Simulation summary

ScNbB3 in Cmcm
functional: r²SCAN
mean atomic volume: 10.5 Å^3/atom

LiMg3Ga3 in C2/m
functional: r²SCAN
K0: 47 GPa

perovskite YScO₃
functional: HSE06
calculated Eg: 6.37 eV
experiment: YScO3 (amorphous): band gap = 6.0 eV (film)

HfO2 in Pca21
functional: r²SCAN
density: 10.47 g/cm^3
energy relative to competing phases: 20 meV atom⁻¹
cohesive energy: 7.80 eV per atom
experiment: HfO2 (phase not stated): density = 10.108 g/cm³ (X-ray diffraction), cohesive energy = 7.815 eV per atom (heats of formation)